| crystal | case | functional | remark | W–H bond length [Å] | smallest bond length d(W–W) [Å] | longest W–W bond length [Å] |
|---|---|---|---|---|---|---|
| bare W(110) | surface W atom (bonded to H and 10 W; level with the adsorbate-free surface's top heavy atom) beside reacted B2H6 (split into BH3 (on W), BH2 (on W) and H (on W)), coverage 0.88 per nm² | r²SCAN+rVV10 | other products may be lower | 1.94 | 2.68 | 3.16 |